monoclinic Li₄B₂O₅ (C2/c, no. 15) by MACE-MPA-0 (machine-learned potential) → ΔEf -2.40 eV per atom